Simulation summary

crystal, symmetry, theory, result
hexagonal Sc2TeSe, "P63/mmc, hexagonal", r²SCAN, Bader partial charge averaged over Sc sites 1.53 e; Bader partial charge averaged over Te sites -1.38 e; Bader partial charge averaged over Se sites -1.68 e
cubic Fe2IrGa, "F-43m, cubic", r²SCAN, Bader partial charge averaged over Fe sites 0.41 e; Bader partial charge averaged over Ir sites -1.28 e; Bader partial charge averaged over Ga sites 0.47 e
monoclinic C6H5O3N, "P21, monoclinic", r2SCAN+rVV10, Bader partial charge averaged over C sites 0.58 e; Bader partial charge averaged over H sites 0.32 e; Bader partial charge averaged over O sites -1.24 e; Bader partial charge averaged over N sites -1.37 e
monoclinic AgCo(SeO4)2, "C2/m, monoclinic", r2SCAN+U, Bader partial charge averaged over Ag sites 1.14 e; Bader partial charge averaged over Co sites 1.55 e; Bader partial charge averaged over Se sites 2.96 e; Bader partial charge averaged over O sites -1.08 e
orthorhombic Mg3Rh2In, "Cmmm, orthorhombic", r²SCAN, Bader partial charge averaged over Mg sites 1.53 e; Bader partial charge averaged over Rh sites -1.95 e; Bader partial charge averaged over In sites -0.69 e
Sr2InN, Cmcm, r2SCAN+rVV10, Bader partial charge averaged over Sr sites 1.34 e; Bader partial charge averaged over In sites -0.73 e; Bader partial charge averaged over N sites -1.94 e
Sc2Co2Ge2C, C2/m, r²SCAN, Bader partial charge averaged over Sc sites 1.62 e; Bader partial charge averaged over Co sites -0.13 e; Bader partial charge averaged over Ge sites -0.79 e; Bader partial charge averaged over C sites -1.39 e
monoclinic RbK2PdF6, "P21/c, monoclinic", r²SCAN, Bader partial charge averaged over Rb sites 0.91 e; Bader partial charge averaged over K sites 0.90 e; Bader partial charge averaged over Pd sites 1.60 e; Bader partial charge averaged over F sites -0.72 e
orthorhombic BaLa4Se6, "Cmcm, orthorhombic", r2SCAN+rVV10, Bader partial charge averaged over Ba sites 1.46 e; Bader partial charge averaged over La sites 1.69 e; Bader partial charge averaged over Se sites -1.37 e
monoclinic Ba6RhP2I3, "C2/m, monoclinic", r2SCAN+rVV10, Bader partial charge averaged over Ba sites 1.30 e; Bader partial charge averaged over Rh sites -1.59 e; Bader partial charge averaged over P sites -1.86 e; Bader partial charge averaged over I sites -0.82 e
orthorhombic ScTe5, "Cmcm, orthorhombic", r2SCAN+rVV10, Bader partial charge averaged over Sc sites 1.61 e; Bader partial charge averaged over Te sites -0.32 e
orthorhombic Mg2PdZn, "Cmcm, orthorhombic", r²SCAN, Bader partial charge averaged over Mg sites 1.52 e; Bader partial charge averaged over Pd sites -2.50 e; Bader partial charge averaged over Zn sites -0.54 e
trigonal EuMgNi2Ge2, "P-3m1, trigonal", r²SCAN, Bader partial charge averaged over Eu sites 1.36 e; Bader partial charge averaged over Mg sites 1.60 e; Bader partial charge averaged over Ni sites -0.65 e; Bader partial charge averaged over Ge sites -0.83 e
MgInGaO4, Imma, r²SCAN, Bader partial charge averaged over Mg sites 1.75 e; Bader partial charge averaged over In sites 1.94 e; Bader partial charge averaged over Ga sites 1.93 e; Bader partial charge averaged over O sites -1.41 e
rhombohedral NaAg2CrBr6, "R3, rhombohedral", r2SCAN+U+rVV10, Bader partial charge averaged over Na sites 0.87 e; Bader partial charge averaged over Ag sites 0.53 e; Bader partial charge averaged over Cr sites 1.50 e; Bader partial charge averaged over Br sites -0.57 e
monoclinic Mn3In2F8, "C2/m, monoclinic", r2SCAN+U+rVV10, Bader partial charge averaged over Mn sites 1.64 e; Bader partial charge averaged over In sites 0.90 e; Bader partial charge averaged over F sites -0.84 e
FrLaHgTe3, Cmcm, r2SCAN+rVV10, Bader partial charge averaged over Fr sites 0.79 e; Bader partial charge averaged over La sites 1.75 e; Bader partial charge averaged over Hg sites 0.03 e; Bader partial charge averaged over Te sites -0.86 e
hexagonal DyRu3B2, "P6/mmm, hexagonal", r²SCAN, Bader partial charge averaged over Dy sites 1.57 e; Bader partial charge averaged over Ru sites -0.32 e; Bader partial charge averaged over B sites -0.30 e
tetragonal BaMgRu2Ge2, "P4mm, tetragonal", r²SCAN, Bader partial charge averaged over Ba sites 1.18 e; Bader partial charge averaged over Mg sites 1.32 e; Bader partial charge averaged over Ru sites -0.79 e; Bader partial charge averaged over Ge sites -0.46 e
triclinic C24H20Br2N2O4, "P-1, triclinic", r2SCAN+rVV10, Bader partial charge averaged over C sites 0.16 e; Bader partial charge averaged over H sites 0.06 e; Bader partial charge averaged over O sites -0.95 e; Bader partial charge averaged over N sites -0.61 e; Bader partial charge averaged over Br sites -0.10 e
orthorhombic Ce2NCl3, "Ibam, orthorhombic", r2SCAN+U, Bader partial charge averaged over Ce sites 1.99 e; Bader partial charge averaged over N sites -1.64 e; Bader partial charge averaged over Cl sites -0.78 e
AgPd2S4, Fd-3m, r²SCAN, Bader partial charge averaged over Ag sites 0.45 e; Bader partial charge averaged over Pd sites 0.58 e; Bader partial charge averaged over S sites -0.40 e
orthorhombic LaCoGe2, "Cmcm, orthorhombic", r²SCAN, Bader partial charge averaged over La sites 1.51 e; Bader partial charge averaged over Co sites -0.35 e; Bader partial charge averaged over Ge sites -0.58 e
hexagonal Y3IrIn3Ge2, "P-62m, hexagonal", r²SCAN, Bader partial charge averaged over Y sites 1.62 e; Bader partial charge averaged over Ir sites -1.82 e; Bader partial charge averaged over In sites 0.06 e; Bader partial charge averaged over Ge sites -1.61 e
orthorhombic La2CoNiSn4, "Amm2, orthorhombic", r²SCAN, Bader partial charge averaged over La sites 1.48 e; Bader partial charge averaged over Co sites -0.47 e; Bader partial charge averaged over Ni sites -0.63 e; Bader partial charge averaged over Sn sites -0.47 e
monoclinic GeAsP, "C2, monoclinic", r2SCAN+rVV10, Bader partial charge averaged over Ge sites 0.55 e; Bader partial charge averaged over As sites -0.12 e; Bader partial charge averaged over P sites -0.43 e
orthorhombic C7H11LaN10O6, "I212121, orthorhombic", r2SCAN+rVV10, Bader partial charge averaged over La sites 2.32 e; Bader partial charge averaged over C sites 0.88 e; Bader partial charge averaged over O sites -1.27 e; Bader partial charge averaged over N sites -0.63 e; Bader partial charge averaged over H sites 0.49 e
rhombohedral BaAgAuZn, "R3m, rhombohedral", r²SCAN, Bader partial charge averaged over Ba sites 1.28 e; Bader partial charge averaged over Ag sites -0.48 e; Bader partial charge averaged over Au sites -0.99 e; Bader partial charge averaged over Zn sites 0.20 e
SrCdInCl5, C2/c, r2SCAN+rVV10, Bader partial charge averaged over Sr sites 1.63 e; Bader partial charge averaged over Cd sites 1.18 e; Bader partial charge averaged over In sites 0.82 e; Bader partial charge averaged over Cl sites -0.73 e
monoclinic MnAl2Se2S2, "C2, monoclinic", r²SCAN, Bader partial charge averaged over Mn sites 1.20 e; Bader partial charge averaged over Al sites 2.29 e; Bader partial charge averaged over Se sites -1.40 e; Bader partial charge averaged over S sites -1.49 e
Ba3YFe2O9, P3m1, r2SCAN+U, Bader partial charge averaged over Ba sites 1.60 e; Bader partial charge averaged over Y sites 2.17 e; Bader partial charge averaged over Fe sites 1.95 e; Bader partial charge averaged over O sites -1.21 e
hexagonal NdMg2Cu9, "P63/mmc, hexagonal", r²SCAN, Bader partial charge averaged over Nd sites 1.49 e; Bader partial charge averaged over Mg sites 1.55 e; Bader partial charge averaged over Cu sites -0.51 e